Within r2SCAN meta-GGA, Ca₅Ga₂As₆ (space group Pbam, no. 55) is found to have a calculated E_gap of 0.38 eV.